When SrBiSbO6 (P312) is calculated with DFT (LDA) (remark: doubtful: it includes the strain energy of another functional's geometry), the ΔE_mix vs. P-31m SrSb2O6 and P-31m SrBi2O6 is 3.217 meV/atom.